fluorinated m-HfO$_{2}$($\bar{1}$11) (18.3 F/nm²), recoil ejection of O from the surface, PKA: O, 3 O-Hf bonds to the surface, depth 1.84 Å below the highest atom, polar angle 50° from the outward normal, random unblocked azimuth, 1.31 nm² cell, 0 K | r2SCAN (remark: on a coarse k-mesh that may miss the band edges) | calculated band gap of the slab (before the kick): 5.45 eV